Simulation summary

* thortveitite-type Sc2Ge2O7 (C2/m), Te substituting for Ge, 1 in 6: DFT (r2SCAN) (remark: doubtful) substitution energy 4.0 eV
* Mg₂Ag₂BiSb (Imma, No. 74): WC DOS near EF (about ±0.4 eV) 0.202 states/eV per atom
* SrMgH₄ (010) surface (Cmc2₁, No. 36), 6.6 Å thick film: PBEsol+D3(BJ) (remark: doubtful: it includes the strain energy of another functional's geometry) surface energy σ 0.6 J/m^2
* HfVS₂Se₂ (Cm, No. 8), 2D form, thickness 1 layer: DFT (LDA) (remark: doubtful: it includes the strain energy of another functional's geometry) formation enthalpy -1.0 eV/atom
* BaCaCdSb₂ (Cmc2₁, No. 36): r2SCAN+D3(BJ)-ATM hole effective mass mh* harmonically averaged over directions 0.244 m_0
* GdScSi (100) surface (I4/mmm, No. 139), 4.2 Å thick film: DFT (PBEsol) surface energy σ 1.3 J/m^2
* Sr₅Ca (P6̄2m, No. 189): hybrid DFT (HSE06) formation enthalpy 0.0 eV/atom
* Ca2Pd3AuAl4 (P-4m2), Na substituting for Ca, 1 in 8: DFT (r2SCAN) cell parameter a 4.382 Å, lattice parameter c 10.00 Å, ⟨d⟩ from the doped site to its 16 NNs 3.323 Å, change in cell volume per atom -0.268 %